DFT results

Ti6SnPb [F4132] (2 + 2 superlattice) was studied in HSE03, where its average DOS within approximately ±0.4 eV of the Fermi level equals 1.047 states/eV per atom.

BaCu₃Si [P4/nmm] was studied in PBEsol, where its average DOS within approximately ±0.4 eV of the Fermi level equals 0.473 states/eV per atom.

Within vdW-DF-cx, HfBiSb [P4/nmm] (1:1 superlattice) is found to have an average DOS within approximately ±0.4 eV of the Fermi level of 0.344 states/eV per atom.

Within HSE06, BaMg₂Co [Cmcm] is found to have an average DOS within approximately ±0.4 eV of the Fermi level of 0.440 states/eV per atom, a spin polarization around the Fermi energy of 5.83 % and a largest atomic spin magnetic moment of 1.893 μB.

Within PBEsol, Hf₃Zr₃GeBi₂ [P3] (2:2 superlattice) is found to have an average DOS within approximately ±0.4 eV of the Fermi level of 0.716 states/eV per atom.

Within PBEsol, YPtSiGe [C2/m] (2:2 superlattice) is found to have an average DOS within approximately ±0.4 eV of the Fermi level of 0.324 states/eV per atom.

Within WC, MnSnNi₆ [P4/mmm] (1:1 superlattice) is found to have an average DOS within approximately ±0.4 eV of the Fermi level of 1.008 states/eV per atom, a spin polarization around the Fermi energy of 6.00 % and a largest atomic spin magnetic moment of 3.156 μB.

ordered Ta₀.₅Nb₀.₅Co₃ [P4/mmm] (1:1 superlattice) was studied in BLYP, where its average DOS within approximately ±0.4 eV of the Fermi level equals 0.999 states/eV per atom.